Simulation summary

C₁₀H₈N₂S₂ [P2₁/c] (under 1 GPa) was studied in PBEsol+D3, where its theoretical electronic band gap equals 2.76 eV.

Within DFT-PBEsol, K2NiF4-type dicalcium germanate is found to have an average electron effective mass of 0.43 mₑ.

Within rVV10, C₆H₃Cl₂NO₂ [P2₁/m] (under 6 GPa) (remark: doubtful: two programs disagree under rVV10) is found to have an average electron effective mass of 2.21 mₑ.

Within hybrid DFT (HSE06), Pb₂Zn₂SSe₃ [R3m] is found to have a theoretical lowest direct bandgap of 1.721 eV.

Within DFT (r2SCAN), BaPbTi2O6 [Amm2] (+2.4% uniaxial strain along [010]) is found to have a cell length a of 7.802 angstrom, a lattice constant b of 5.798 angstrom, a cell parameter along the c axis of 5.750 angstrom, a density of 6.847 g/cc, an average nearest-neighbor distance of 2.023 angstrom and a smallest first-neighbour distance of oxygen of 1.852 angstrom.

Within DFT-PBEsol, KZrCl₃ [P6₃/mmc] (at the lattice parameters of KTiCl₃) (remark: doubtful) is found to have an electronic density of states near the Fermi level (within about 0.2 eV) of 0.427 states/eV per atom.

Mg₃MoN₄ [Pmn2₁] was studied in MS-B86bl (remark: doubtful), where its hole conductivity effective mass (directional harmonic mean) equals 1.714 mₑ.

A nanosheet of GeBiSbTe₄ (biaxial in-plane strain ε = +1.2%) was studied in DFT (LDA) (remark: doubtful), where its conduction band minimum below the vacuum level equals 5.28 eV.